First-principles data

At the HSE06 level, Ag2 Ba1 O3 Se1 Si1 (Cmm2, #35) shows a mean atomic volume of 18.3 Å3/atom.